DFT results

With a mean-field microkinetic model on r2SCAN+rVV10//rev-vdW-DF2 (worse than guessing on published processes), we obtain for thermal ALD of Ir on Ir(111) from IrH(CO)4, then CH3CH2OH (doses: 10 Pa for 2 s then 100 Pa for 10 s, with 5 s purges) (remark: this model missed its lab check; the model has no sink for the precursor's carbon, so any that stays limits growth; self-limited growth, with solid C favoured) a net Ir deposition per ALD cycle at 100 °C of 2.9 atoms/nm².

Calculations on a Te_Si center in silicon (total magnetization (μB): 0 for q = +2, 1 for q = +1) with HSE06 (remark: such values missed their lab check) yield a Franck–Condon relaxation energy in charge state +2 after a vertical transition from charge state +1 of 0.03 eV, a SHR in charge state +2, from the geometry of charge state +1 of 0.73, an effective phonon frequency ħΩ for charge state +2 in the +2/+1 configuration coordinate diagram of 38 meV, a Franck–Condon relaxation energy in charge state +1 after a vertical transition from charge state +2 of 0.03 eV, a SHR in charge state +1, from the geometry of charge state +2 of 0.71 and an effective phonon frequency ħΩ for charge state +1 in the +2/+1 configuration coordinate diagram of 37 meV.